First-principles data

| crystal | symmetry | case | method | lowest zone-center optical phonon frequency (negative if imaginary) [cm^-1] |
|---|---|---|---|---|
| HfZr2Cu | P4/mmm | -0.8% biaxial strain in the (001) plane | HSE06 | 99.11 |
| Ca2HfZrSbP3 | Pm | -1% biaxial strain in the (001) plane | PET-MAD-S 1.6 (machine-learned potential) | 68.71 |